1. F6 Ni1 Rh1 in R-3, rhombohedral: r2SCAN+U formation energy -1.95 eV/atom
2. C11H21N3 in Cc, monoclinic: r2SCAN+rVV10 formation energy -0.14 eV/atom